Compound; Space group; Case; Theory; Result; lab value
stannite-type Cu2SiTe4Zn; -; at 3 GPa; r²SCAN; theoretical VBM–CBM gap 0.58 eV; Cu2SiTe4Zn (stannite, I-42m) at ambient pressure: band gap 1.47 eV (300 K, direct)
tetragonal ordered In0.25Ga0.25Al0.5Sb; No. 82; -; GGA-PBEsol; formation energy from the elements -0.10 eV atom⁻¹; -
tetragonal Ba3In2O6; No. 139; +2% biaxial strain in the (110) plane, other dimensions held; GGA-PBEsol; theoretical direct gap E_g,dir 1.336 eV; -
hexagonal Ag2Nb; No. 191; -; GGA-PBEsol; "N(E) within ~0.4 eV of E_F 0.389 states/eV per atom; largest normal-mode wavenumber at the simulation cell's Brillouin-zone center 220.8 cm^-1"; -